Within RPBE on r²SCAN geometries, random fcc Ag0.75Au0.25 alloy with an intrinsic stacking fault on (111) (without segregation) (remark: the same calculation in r2SCAN missed its lab check) is found to have a fault energy of 16.8 mJ/m².
Within LDA on r²SCAN geometries, the (11-20) IDB* in AlN in P63mc (remark: not checked against measurements) is found to have a fault energy of 308 mJ/m².
Within HSE06 on r²SCAN geometries, the intrinsic-type stacking fault on the (111) plane of TeZn in F-43m (with 2×10²⁰ free holes per cm³) (remark: not checked against measurements) is found to have a fault energy of 17.0 mJ/m².
The superlattice intrinsic stacking fault on the (111) plane of Pt3Ti in Pm-3m (with a shift of 1/3[-1-12]) was studied in PBEsol on r²SCAN geometries (remark: the same calculation in r2SCAN missed its lab check), where its fault energy equals -55.1 mJ/m².
Within PBEsol on r²SCAN geometries, the (110) APB in BN in F-43m (after sliding sideways from the ideal structure, under 2% compressive biaxial strain in the plane) (remark: not checked against measurements) is found to have a fault energy of 6152 mJ/m².
The intrinsic-type stacking fault on the (111) plane of CdTe in F-43m (with 10×10²⁰ free electrons per cm³) was studied in PBEsol on r²SCAN geometries (remark: not checked against measurements), where its fault energy equals 22.8 mJ/m².
The twin lamella three spacings thick on (111) in AlAs in F-43m (both faces together) was studied in HSE06 on r²SCAN geometries (remark: not checked against measurements), where its fault energy equals 20.6 mJ/m².
Within PBEsol on r²SCAN geometries, the I2 basal stacking fault on (0001) in an hcp Ti0.833Al0.167 random solid solution (without segregation) (remark: the same calculation in r2SCAN missed its lab check) is found to have a fault energy of 133 mJ/m².